r²SCAN-D4//ωB97X-D3(BJ) gives the gas-phase oxidative addition Rh(EtCp)(CO) + SiH4 → RhH(EtCp)(SiH3)(CO) (remark: the same calculation in ωB97M-V missed its lab check on transition metals' reaction enthalpies) a reaction enthalpy at 298 K of -219.3 kJ/mol.